Calculated properties

crystal  space group  system  theory  remark  result
TaRu<sub>4</sub>Al<sub>3</sub>  Im-3m  compare: mixture  PBEsol against the same mixture relaxed again  -  energy in PBEsol above the mixture of its competing phases 20 meV per atom
Pm-3m BaZrO3(100) on Fd-3m Si(100)  -  -  r2SCAN+rVV10 with HSE06 band edges  -  valence offset (film less substrate) -3.16 eV; conduction offset (film less substrate) 0.403 eV
Pnma LaYO3(100) on I4/mmm Ba2ZrO4(001)  -  -  r2SCAN+rVV10  -  work of separation 0.874 J/m²; shortest distance across 2.52 Å; interface dipole 1.59 eV
film of orthorhombic MgGeN<sub>2</sub>(100) on orthorhombic ScAlN<sub>2</sub>(110) [wurtzite (10-10)], lattice match 2  -  -  r2SCAN+rVV10  -  work of separation 3.87 J/m²; shortest distance across 1.87 Å; interface dipole 1.07 eV
cubic MgAl<sub>2</sub>O<sub>4</sub>(110) covered by bcc Mo(100), lattice match 3  -  -  r2SCAN+rVV10 with HSE06 band edges  this method failed a lab check: a barrier's change between two metals on one substrate  electron barrier 2.91 eV; hole barrier 4.36 eV
InSe bilayer  -  -  r2SCAN+rVV10  this method failed a lab check: work of separation  work of separation 0.241 J/m²
cubic Li<sub>3</sub>Sb(111) covered by hexagonal Ta<sub>2</sub>AlC(0001)  -  -  r2SCAN+rVV10 with HSE06 band edges  this method failed a lab check: a barrier's change between two metals on one substrate  electron barrier 0.0371 eV; hole barrier 0.991 eV
film of fcc Ag(111) on 4H SiC(11-20), lattice match 2  -  -  r2SCAN+rVV10  this method failed a lab check: work of separation  work of separation 1.83 J/m²
F-43m ZnS(100) on C2/c BiO2(100)  -  -  r2SCAN+rVV10  -  work of separation 1.24 J/m²; shortest distance across 1.96 Å; interface dipole 1.52 eV
Fm-3m Cu(110) on R-3m PtCoO2(01-12), fit 2  -  -  r2SCAN+rVV10  -  work of separation 2.19 J/m²; shortest distance across 1.98 Å; contact potential -0.512 eV
Lu<sub>2</sub>Hf<sub>4</sub>Ga<sub>3</sub>C<sub>3</sub>  Cmcm  -  r²SCAN  -  calculated band gap 0.00 eV
Ge/Al<sub>x</sub>Ga<sub>1−x</sub>As (x = 0.8125) heterostructure grown on GaAs(110)  -  -  HSE06 + spin-orbit coupling  this method failed a lab check: barrier for electrons  electron barrier from the first layer into the second 0.118 eV
P63/mmc Tm(0001) on P63mc AlN(0001)B, fit 2  -  -  r2SCAN+rVV10 with HSE06 band edges  this method failed a lab check: a barrier's change between two metals on one substrate; 4f levels left out  electron barrier 1.85 eV; hole barrier 3.79 eV
cubic C(110) covered by monoclinic TaAs<sub>2</sub>(20-1)  -  -  r2SCAN+rVV10 with HSE06 band edges  this method failed a lab check: a barrier's change between two metals on one substrate  electron barrier 4.06 eV; hole barrier 1.24 eV
film of cubic PbTiO<sub>3</sub>(110) on rhombohedral RbLaO<sub>2</sub>(10-14)  -  -  r2SCAN+rVV10  -  work of separation 0.942 J/m²; shortest distance across 2.23 Å; interface dipole 1.74 eV
amorphous AlN on GaN  -  -  dielectric-dependent PBE0  a learned potential made the glass  calculated insulator gap 3.64 eV
film of cubic LaS(100) on body-centered tetragonal In(101), lattice match 3  -  -  r2SCAN+rVV10  -  work of separation 1.18 J/m²; shortest distance across 3.33 Å; contact potential -2.03 eV
film of fcc Ac(100) on cubic LiCl(100)  -  -  r2SCAN+rVV10  this method failed a lab check: work of separation  work of separation 0.326 J/m²
tetragonal FeF<sub>2</sub>(101)/grossite CaAl<sub>4</sub>O<sub>7</sub>(100) heterostructure  -  -  r2SCAN+rVV10 with HSE06 band edges  -  valence offset (film less substrate) 2.22 eV; conduction offset (film less substrate) 0.0526 eV
hexagonal CdS(10-10)/zircon-type HfSiO<sub>4</sub>(100) heterostructure  -  -  r2SCAN+rVV10 with HSE06 band edges  -  valence offset (film less substrate) 3.05 eV; conduction offset (film less substrate) -2.05 eV
film of cubic CaO(100) on c-BN(110)  -  -  r2SCAN+rVV10  -  work of separation 0.417 J/m²; shortest distance across 2.88 Å; interface dipole -0.296 eV
ErPt<sub>6</sub>Ga  P4/mmm  -  r²SCAN  -  density 18.38 g/cm³; energy above competing phases 15 meV/atom; states at Fermi level 0.68 per eV per atom
film of orthorhombic CsO(011) on cubic CsPbF<sub>3</sub>(100)  -  -  r2SCAN+rVV10  -  work of separation 0.361 J/m²; shortest distance across 2.64 Å; interface dipole -1.19 eV
film of trigonal TiTe<sub>2</sub>(0001) on trigonal MgI<sub>2</sub>(0001)  -  -  r2SCAN+rVV10  this method failed a lab check: work of separation  work of separation 0.210 J/m²